| formula | space group | system | theory | avg. NN distance r_NN [Å] | C-site bond length averaged over the 4 nearest neighbours [Å] |
|---|---|---|---|---|---|
| niobium carbide (NbC) | Pm-3m, cubic | at the lattice parameters of NbO | r²SCAN | 2.109 | 2.109 |